When a neutral Co-on-Si antisite (next to 4 Co) in Co2NiSi6 (space group P-3m1) (36-atom cell) is calculated with PBE, the electronic DOS in a window of about ±0.4 eV centered on the Fermi energy is 0.338 states/eV per atom, the spin polarization P close to the Fermi level is -3.87 %, the total spin moment ms of the cell is 1.369 μB and the maximum local spin moment is 1.046 μB. We ran WC on Ni12AlGeSi2 (space group #139) and found that its theoretical electronic band gap is 0.00 eV. We ran PBEsol+D3(BJ) on a neutral Zn interstitial in MgCd2Zn3O6 (space group P3m1) (36-atom cell) and found that its theoretical HOMO-LUMO gap is 0.000 eV. When the (11-20) GaInAsSb surface (space group #156) (film thickness 4.4 Å) is calculated with MS2, the electron affinity (EA) is 3.73 eV. We ran SCAN on LaYNb2O8 (space group P2) (remark: doubtful: it includes the strain energy of another functional's geometry) and found that its heat of formation is -3.41 eV atom⁻¹. We ran PBE on the (11-20) zinc germanium nitride surface (space group #160) (film thickness 9.7 Å) and found that its ionization potential is 5.34 eV. We ran PBEsol on the (100) surface of WRuO4 (space group Cmmm) (13.5 Å film) and found that its mean distance to the closest neighbouring atom is 1.915 Å, its slab thickness between the outermost nuclei is 13.39 Å and its shortest interatomic distance is 1.793 Å. When In2AlNP2 (space group #156) is calculated with PET-OMat-S (machine-learned potential), the Hill-averaged shear modulus GH is 35.73 GPa, the modulus of elasticity (Hill average) is 92.85 GPa, the elastic tensor component C11 is 128.4 GPa, the elastic tensor component C12 is 49.38 GPa, the elastic tensor component C13 is 46.61 GPa and the elastic tensor component C33 is 154.5 GPa. When the neutral V(La) defect in LaB4C2 (space group #38) (relative to the pure elements, supercell of 28 atoms) is calculated with PBE, the E_f is 1.23 eV. We ran PBE+D2 on Al8C4S3O (space group R3m) (remark: doubtful: it includes the strain energy of another functional's geometry) and found that its ΔE_mix vs. R3m Al2CO and R3m Al2CS is 8.905 meV/atom. When the (100) tetragonal hafnium oxide surface (film thickness 10.8 Å) is calculated with PBE (remark: doubtful: the cells may differ in a second way, such as a distortion that only some of them made, so their differences needn't come from the stated change), the surface energy σ is 0.95 J/m^2. We ran SevenNet-l3i5 (machine-learned potential) on lithium fluoride (space group #225) and found that its heat of formation is -2.97 eV atom⁻¹. In experiments on it, the formation enthalpy is -612.1 kJ/mol (cubic, 298 K). We ran HSEsol on HgCd2SeTe2 (space group I-4m2) and found that its theoretical electronic band gap is 0.53 eV. When a film, in (001) orientation, of nickel monosilicide (around 11 angstroms thick, outermost nickel swapped out for cobalt) is calculated with r2SCAN, the work function is 4.58 eV. When Al2InGa3Sb6 (space group P31m) is calculated with PBEsol, the a is 7.570 Å and the cell length c is 7.190 Å. When the (001) surface of ZrTi4N5 (space group Immm) (7.6 Å film) is calculated with SevenNet-l3i5 (machine-learned potential), the surface energy σ is 2.53 J/m^2. We ran PBE on C15 NbCr2 (remark: doubtful) and found that its electronic DOS in a window of about ±0.4 eV centered on the Fermi energy is 1.036 states/eV per atom. When the (001) surface of rock-salt RbBr (space group Fm-3m) (13.6 Å film) is calculated with LDA, the ionization potential is 5.75 eV. We ran PBEsol on CoNi4Al5 (space group #123) and found that its a is 2.844 Å, its cell length c is 14.38 Å, its density ρ is 6.117 g cm⁻³, its mean distance to the closest neighbouring atom is 2.470 Å and its shortest interatomic distance is 2.459 Å. We ran WC on a film, in (100) orientation, of tellurium (around 11 angstroms thick, outermost tellurium swapped out for sulfur) (remark: doubtful) and found that its work function is 5.66 eV. When Ta3Nb2VN6 (space group #150) is calculated with PBE, the theoretical electronic band gap is 0.00 eV. We ran PBEsol on the Si(P) defect (next to 3 Al and 1 Ga) in GaAlP2 (space group #156) (1 out of 18) (remark: doubtful) and found that its total spin moment ms of the cell is 0.474 μB and its maximum local spin moment is 0.056 μB. When the neutral V(N) defect in scandium nitride (space group #225) (32-atom supercell) is calculated with LDA, the electronic DOS in a window of about ±0.4 eV centered on the Fermi energy is 0.157 states/eV per atom. We ran HSE06@PBE on La8O8TeSSe2 (space group C2/m) and found that its theoretical electronic band gap is 3.35 eV. We ran PBEsol on the (11-20) In4NPAs2 surface (space group #160) (film thickness 4.1 Å) and found that its ionization potential is 5.37 eV. We ran PET-OMat-S (machine-learned potential) on the (111) surface of RuAg2 (space group Fm-3m) (14.4 Å film) and found that its surface energy σ is 0.77 J/m^2. We ran LDA+SOC on a sheet of SnSSe (space group C2/m) (2 layers) and found that its ionization potential is 6.26 eV. We ran HSE03 on the (010) surface of In3Al2PAs4 (space group Cm) (8.4 Å film) and found that its ionization potential is 5.51 eV. When B substituting for C (site 2 of 3) in SnGe2C3 (space group Cc) (1 in 18) is calculated with PBEsol, the a is 5.795 Å, the cell length b is 10.05 Å, the cell length c is 5.782 Å, the average bond length at the dopant site (4 nearest neighbors) is 2.084 Å and the ΔV_atom/V_atom is 0.867 %. When the neutral Ga(Al) defect (site 2 of 2) in InGaAl2O6 (space group #146) (relative to the pure elements, supercell of 40 atoms) is calculated with PET-MAD-S 1.6 (machine-learned potential), the E_f is 3.04 eV. When BaSrCu4O4 (space group #119) is calculated with WC (remark: doubtful), the hole eff. mass (directional harmonic avg.) is 1.300 m_0. When MgZn4Se5 (space group #8) is calculated with PBEsol, the V/N is 23.0 Å^3/atom.